Simulation summary

Compound	Symmetry	Case	Method	Remark	Result
MgBa2O3	C2/c	(001) surface, t_film = 18.7 Å	WC	-	electron affinity χ 0.57 eV
CoSb2O6 (cobalt antimonate)	P-31m	-	r2SCAN	not the ground state	E_form -1.50 eV per atom
GaRuZrSc	P4mm	(110) surface, t_film = 9.2 Å	r2SCAN	-	E_surf 1.76 J m-2
V2GaC	P63/mmc	Au substituting for Ga, 1 in 8	HSE06	doubtful: it includes the strain energy of another functional's geometry	substitution energy E_sub 0.57 eV
Ga3Co4Mn	R-3m	-	r²SCAN-L	-	DOS within ~0.4 eV of EF 0.625 states/eV per atom; spin polarization P close to the Fermi level 22.73 %; largest local spin magnetic moment μ_spin 3.164 Bohr magnetons
Sr3Mg4La	P4/mmm	-	PBEsol	-	DOS within ~0.4 eV of EF 0.925 states/eV per atom
Ga4CaSrO8	Imm2	Sr_Ga (q = 0) defect, calculated in a cell of 28 atoms	r²SCAN+rVV10	-	theoretical max. energy gap near EF 3.008 eV; theoretical energy separation between the highest filled and lowest empty states 0.413 eV
Al3RhMg3Si2	P-62m	-	PET-MAD-S 1.6 (machine-learned potential)	-	minimum optical phonon frequency ω_min at the Γ point (imaginary modes negative) 162.1 cm^-1
Fe2Sc3Mg	P4/mmm	(110) surface, t_film = 11.0 Å	HSE06	-	magnetic moment 0.61 μB/atom
Al2Ga2InN5	I4mm	-	r2SCAN	-	E_form -0.51 eV per atom
Hf4Zr2AlAs2	Amm2	-	r2SCAN	-	DOS within ~0.4 eV of EF 0.351 states/eV per atom; polycrystalline shear modulus in the Voigt-Reuss-Hill approximation 70.19 GPa; E_VRH 178.6 GPa; mixing energy relative to Zr6AlAs2 and Hf6AlAs2 in the P-62m structure 33.74 meV per atom; Poisson's ratio (Hill) 0.272; polycrystalline longitudinal sound velocity 4.735 km/s
NiRuSi	Pnma	(001) surface, t_film = 10.4 Å	LDA	doubtful: it includes the strain energy of another functional's geometry	E_surf 2.99 J m-2
La4AsTe3	R-3m	(10-10) surface, t_film = 3.8 Å	SG4	-	work function φ 2.93 eV
CoBaSi	P4/nmm	Ba_i (q = 0) defect, calculated in a cell of 24 atoms	PBEsol+DMFT	-	largest local d moment surviving at long times in the paramagnet 0.091 Bohr magnetons; largest instantaneous d-electron local moment 1.349 Bohr magnetons
Ba2FeNbO6 (barium iron niobate)	Fm-3m	S_O defect, on 1 of 24 sublattice sites	r2SCAN	not the ground state	substitution energy E_sub 3.73 eV
LiAuH2	R-3m	(11-20) surface, 14.1 Å film	PBEsol	-	E_surf 0.44 J m-2
chalcopyrite cadmium germanium arsenide	-	Si_As defect, on 1 of 16 sublattice sites	MS0	doubtful: it includes the strain energy of another functional's geometry	substitution energy E_sub 1.45 eV
WPd3Cu2	P4/mmm	Ti substituting for W, 1 in 4	r2SCAN	doubtful	substitution energy E_sub -1.30 eV
CaSrSb	I4/mmm	Pb_Sb defect, on 1 of 10 sublattice sites	MVS	-	net spin magnetic moment per cell 1 Bohr magnetons; largest local spin magnetic moment μ_spin 0.010 Bohr magnetons
Rh5NbMg4	P4/mmm	(110) surface, t_film = 8.8 Å	PBEsol	-	E_surf 1.80 J m-2
IrBaCsH6	F-43m	Sn_Ir defect, on 1 of 8 sublattice sites	optB88-vdW	doubtful	net spin magnetic moment per cell 0.000 Bohr magnetons; largest local spin magnetic moment μ_spin 0.000 Bohr magnetons
PdMn2Hf3	P4/mmm	-	HSE06	doubtful: it includes the strain energy of another functional's geometry	E_form 0.03 eV per atom
AlGa2InP4	P3m1	(11-20) surface, t_film = 9.8 Å	PBEsol+D3(BJ)	-	ionization potential (IP) 5.47 eV
Cr3Si-type PtTi3	-	-	PBEsol	-	Poisson's ratio (Hill) 0.334; polycrystalline longitudinal sound velocity 5.329 km/s; shear sound speed (polycrystalline) 2.663 km/s; Debye characteristic temperature from elastic data 357.0 K